Computed values

Compound; Space group; Case; Method; Remark; Result; measured
PbSi6C3Ge4; #8; -; SevenNet-0 (machine-learned potential); -; volume per atom 16.7 Å³ per atom; -
L21 AlFe2V; -; +1% equibiaxial strain in (001); PBEsol; -; lowest ω_opt(Γ) (< 0 if imaginary) 225.1 cm^-1; -
Ca6MoWO12; R-3; -; r2SCAN; -; volume per atom 14.0 Å³ per atom; -
InNiLa2Mg; #123; shear strain of +1.5% between the [110] and [001] directions; LDA; -; calculated band gap Eg 0.00 eV; -
Bi2LaHg2Ag; #164; -; r2SCAN; -; volume per atom 27.3 Å³ per atom; -
Co2Fe2Mn3; #69; +1.6% uniaxial strain parallel to [001]; r2SCAN; -; magnetization M 2.89 μB/atom; -
SnP; #36; -; r²SCAN+D3(BJ); -; "calculated density 4.718 g/cc; average nearest-neighbour interatomic distance 2.538 Å; unit cell dimension a 3.905 Å; lattice parameter b 23.51 Å; c-axis lattice parameter 13.77 Å; avg. NN distance at the Sn site (4 neighbors) 2.618 Å"; SnP (GeP type, tetragonal, I4mm): density 5.68 g/cm³ (high-pressure phase quenched to ambient, powder X-ray diffraction)
Ni2CaSb2; #129; -; r²SCAN-L; doubtful: it includes the strain energy of another functional's geometry; formation energy from the elements -0.51 eV atom⁻¹; -
C12H36Cl12O6S6Tc3; #2; -; rVV10; -; calculated band gap Eg 1.23 eV; -
ZnHgCd2S4; #6; Pm ordering, 46% unlike pairs; PBEsol; -; E − E(Pm order, 62% unlike pairs) -1.194 meV per atom; -
FeIrPdMn; I-4m2; -; PBEsol; -; magnetization M 0.00 μB/atom; -
Zn2CaCs2S4; #12; -; Hartree-Fock+SOC; -; calculated band gap Eg 9.38 eV; -
Mn3Sn2S3Se2; #160; -; PBEsol; -; "electronic density of states near the Fermi level (within about 0.2 eV) 0.560 states/eV per atom; spin polarization ratio near the Fermi energy -25.74 %; maximum spin magnetic moment on a single atom 3.998 Bohr magnetons"; -
Co3Pt7; C2/m; -; EAM (force field); -; B0 274 GPa; -
HfSe3; #11; -1% equibiaxial strain in (001); TASK; -; calculated band gap Eg 0.65 eV; unstrained HfSe3 (ZrSe3 type, P21/m): optical gap 1.02 eV (diffuse reflectance spectroscopy)
ZrIn2Cl6; #162; -; vdW-DF-cx; -; lowest ω_opt(Γ) (< 0 if imaginary) -40.69 cm^-1; -